First-principles data

## Sn₂Cd₃S₃Se₂ (space group R3m), at 2 GPa
DFT (PBEsol) results
remark: doubtful: differences from other cells or methods may come from unequal k-meshes, smearings or other settings; without LO-TO splitting
highest optical phonon frequency at Γ: 243 cm⁻¹

## Al₃GaN₂P₂ (space group P3m1)
DFT-LDA results
lowest optical phonon frequency at Γ (imaginary shown as negative): 78.80 cm⁻¹

## Ca₂RbCsAs₂ (space group P4mm)
PET-OMat-S (machine-learned potential) results
formation energy per atom: -0.85 eV/atom

## IrCoGe₂ (space group Pmn2₁)
r2SCAN-L results
near-Fermi-level density of states (DOS, window half-width ≈ 0.4 eV): 0.714 states/eV per atom
enthalpy of mixing ΔH_mix from the Pnma end members CoGe and IrGe: 11.42 meV atom⁻¹

## SnIn₂AgAu₂ (space group P-4m2)
HSE06 hybrid DFT results
near-Fermi-level density of states (DOS, window half-width ≈ 0.2 eV): 0.273 states/eV per atom

## Cd₅Rb (space group P6/mmm), same cell size and shape as RbAu₅
DFT (PBEsol) results
room-temperature resistivity: 19.6 micro-ohm cm

## CSi₅ (space group P3m1)
r2SCAN meta-GGA results
remark: doubtful: it includes the strain energy of another functional's geometry
formation energy per atom: 0.27 eV/atom

## AlAuS₂ (space group R-3m)
PET-OMat-S+D3(BJ) (machine-learned potential) results
elastic tensor component C44: 3.53 GPa
νH: 0.391
polycrystalline longitudinal sound velocity: 4.292 km s⁻¹
polycrystalline shear wave velocity: 1.817 km s⁻¹
θD from elastic constants: 229.1 K

## Rh₂V₅Ta (space group P-4m2)
DFT (PBEsol) results
room-temperature resistivity: 33.0 micro-ohm cm

## Hf₂Si (space group I4/mcm)
r2SCAN+SOC results
near-Fermi-level density of states (DOS, window half-width ≈ 0.2 eV): 0.363 states/eV per atom

## Ga2AlAs3 (space group P-3m1)
GFN1-xTB (tight binding) results
mean atomic volume: 18.6 Å^3/atom

## SnPb₃SeTe₃ (space group P4/mmm), under biaxial strain of +3% in the (001) plane, other dimensions fixed
r2SCAN meta-GGA results
average nearest-neighbor distance ⟨dNN⟩: 3.176 angstrom
smallest first-neighbour distance of tellurium: 3.186 angstrom
longest center-to-vertex distance in the Te coordination polyhedron: 3.306 angstrom

## Al₃Co₃VNb₂Li₃ (space group Imm2)
optPBE-vdW results
remark: doubtful
harmonic mean of the directional hole effective masses: 0.388 mₑ

## InTl₂Sc₃Te₆ (space group C2/m)
PET-OMat-S (machine-learned potential) results
compression modulus: 32 GPa

## V₄CN₃ (space group Pmm2)
MACE-MPA-0 (machine-learned potential) results
mean atomic volume: 8.9 Å^3/atom

## Ni₂CoPtSi₂ (space group P4mm)
rev-vdW-DF2 results
mean atomic volume: 12.0 Å^3/atom

## Sn₂GaIn (space group P4/mmm)
DFT (PBEsol) results
mean atomic volume: 24.2 Å^3/atom

## SrAs₂ (space group P2₁/m)
AM05 results
formation energy per atom: -0.82 eV/atom

## PbSrF₄ (space group R-3m)
DFT (PBEsol) results
θD from elastic constants: 281.6 K

## BSi₂As (space group I-42d)
SevenNet-0 (machine-learned potential) results
remark: without LO-TO splitting
highest optical phonon frequency at Γ: 647 cm⁻¹

## Al₂In₂AsSb₃ (space group P-4m2)
PET-OMAD-S (machine-learned potential) results
lowest optical phonon frequency at Γ (imaginary shown as negative): 46.94 cm⁻¹

## Cd₂AgSc (space group Fm-3m)
r2SCAN meta-GGA results
mean atomic volume: 19.7 Å^3/atom

## InB₃Sb₂As₂ (space group Amm2), (001) biaxial strain, ε = -4.5%
MACE-MPA-0 (machine-learned potential) results
remark: without LO-TO splitting
highest optical phonon frequency at Γ: 487 cm⁻¹

## orthorhombic LuLaO₃, (001) biaxial strain, ε = -1%
r2SCAN meta-GGA results
lowest optical phonon frequency at Γ (imaginary shown as negative): 74.07 cm⁻¹
direction-averaged optical dielectric constant: 4.376
static refractive index n(0) averaged over directions: 2.092